the coincidence interface of Ru(0001) with Ti(0001), matched at 16:13 surface cells, rotated by 13.9°, Ti strained by 2.2% and 2.2% by r2SCAN (remark: an idealized interface) => shortest Ru-Ti distance across the interface 2.32 Å